Task: estimate the r2SCAN meta-GGA result for Ta36InSi17C18 (R3m, #160).
Answer: shear modulus 117 GPa and Young's modulus 301 GPa

Task: estimate the r2SCAN meta-GGA result for ordered Tl4Al2SiTe1.5Se5.5 (P1, #1).
Answer: shear modulus 6 GPa and Young's modulus 15 GPa

Task: estimate the r2SCAN meta-GGA result for Ca2Bi2O7 (Pnma, #62).
Answer: shear modulus 69 GPa and Young's modulus 173 GPa

Task: estimate the r2SCAN meta-GGA result for Ta2WPt (P4/nmm, #129).
Answer: shear modulus 69 GPa and Young's modulus 190 GPa

Task: estimate the r2SCAN+U result for Mg6NiFeO8 (P4/mmm, #123).
Answer: shear modulus 119 GPa and Young's modulus 291 GPa

Q: What does r2SCAN meta-GGA give for Rb2UO4 (I4/mmm)?
A: The shear modulus is 27 GPa and the Young's modulus is 70 GPa.

Task: estimate the r2SCAN+rVV10 result for alpha-NaFeO2-type SrHfN2 (R-3m).
Answer: shear modulus 126 GPa and Young's modulus 304 GPa

Q: What does r2SCAN meta-GGA give for LaGaTe2 (P2_1/m, #11)?
A: The shear modulus is 31 GPa and the Young's modulus is 76 GPa.

Q: What does r2SCAN meta-GGA give for Ga2Ti2O7 (C2/c, #15)?
A: The shear modulus is 42 GPa and the Young's modulus is 112 GPa.

Task: estimate the r2SCAN+rVV10 result for NaPt2Al (P4/mmm, #123).
Answer: shear modulus 53 GPa and Young's modulus 137 GPa

Q: What does r2SCAN meta-GGA give for Os2ZnGa2 (I4/mmm, #139)?
A: The shear modulus is 88 GPa and the Young's modulus is 232 GPa.

Q: What does r2SCAN meta-GGA give for Y2Zr3C2N3 (I4/mmm, #139)?
A: The shear modulus is 157 GPa and the Young's modulus is 375 GPa.